Simulation summary

hydroxylated monoclinic HfO2(-111), with 2.3 terminal OH and 2.3 bridging OH per nm², surface Hf atom (bonded to 6 O, and to P of the adsorbate; 1.8 Å below the adsorbate-free surface's top heavy atom) beside intact adsorbed PH3, coverage 0.76 per nm² / r²SCAN+rVV10 / smallest bonded Hf–O distance: 2.03 Å / maximum bond distance r$_{max}$(Hf–O): 2.24 Å / bond length between surface Hf and adsorbate P: 2.88 Å
hexagonal wurtzite ZnO, (0001) film, biaxial in-plane strain of +3% / r²SCAN+rVV10 / cell volume normalised by the number of cation sites: 23.99 Å³ / c/a: 1.511 / mean u parameter: 0.3970 / mean biaxial stress (tension positive): 6.1 GPa
hydrogen interstitial (H_i) in amorphous Ga$_2$O$_3$ / DD-PBE0 (remark: a learned potential made the glass; not checked against measurements) / between-sample standard deviation of the +1/-1 thermodynamic transition level, with each charge state at its energetically most favorable site and the -1 state restricted to the hydride: 0.18 eV / σ[ε(+1/-1)] over samples, each charge at its lowest-energy site: 0.15 eV
Ru [P63/mmc], free-standing 1.22 nm diameter [0001] nanowire, 37 atoms per repeat, 300 K, current along the wire / RPBE on rescaled r²SCAN geometries (remark: not checked against measurements; functionals differ widely on its moments; the k-mesh may miscount a channel) / ballistic conductance at -0.2 eV relative to the Fermi level: 13.7 G₀ / ballistic conductance at -0.1 eV relative to the Fermi level: 12.4 G₀ / ballistic conductance at +0.1 eV relative to the Fermi level: 10.7 G₀ / ballistic conductance at +0.2 eV relative to the Fermi level: 12.7 G₀
CoSi$_2$ [Fm$\bar{3}$m], palladium atom occupying a silicon lattice site / r²SCAN / point-defect relaxation volume from a 192-site supercell calculation: 5.3 Å³ / separation between the defect atom and its nearest Co neighbour: 2.37 Å / Bader charge of the Pd defect atom: -0.34 e
H–N bond scission in adsorbed NH to give adatoms on fluorine-precovered Rh(111) (13.9 F atoms/nm²), 1.01 nm² of surface per periodic cell / r²SCAN+rVV10//rev-vdW-DF2 (remark: not checked against measurements; an adsorbed atom has sunk below the surface; the slab's lower magnetic state isn't used) / reaction energy at infinite separation of the adsorbed species: 1.28 eV
gas-phase reaction GaEt3(NHMe2) → GaEt3 + HNMe2 / a collision-limit estimate on CCSD(T)//PBE0-D3(BJ) (remark: not checked against measurements) / log10 of the upper-bound first-order rate constant (s⁻¹) in the high-pressure limit at 200 °C: 8.7 / log10 of the upper-bound first-order rate constant (s⁻¹) in the high-pressure limit at 300 °C: 10.5 / log10 of the upper-bound first-order rate constant (s⁻¹) in the high-pressure limit at 400 °C: 11.6
low-cristobalite SiO$_2$(101) with 4.9 single silanol groups per square nanometre, reaction O-H* + WF6 → O-WF5* + HF (first ligand exchange), cell cross-section 1.63 nm² parallel to the surface / transition-state theory on RPBE//r²SCAN+rVV10 (remark: r2SCAN+rVV10 missed its lab check on barriers) / log10(rate/s⁻¹) per free site from the gas at 1 Torr, 100 °C: -20.6 / log10(rate/s⁻¹) per free site from the gas at 1 Torr, 200 °C: -16.3 / log10(rate/s⁻¹) per free site from the gas at 1 Torr, 300 °C: -13.5 / log10(rate/s⁻¹) per free site from the gas at 1 Torr, 400 °C: -11.4